r²SCAN run on near-interface C_Si in SiO2/4H-SiC (polar faces), 4H-SiC(0001) Si-face/SiO2, interface no. 1, 5.8 Å on the semiconductor side (remark: one site in one model; one charge is only metastable; the same calculation in HSE06 missed its lab check) finished: position of the +1/0 charge transition level relative to the valence-band maximum of 4H-SiC = -0.37 eV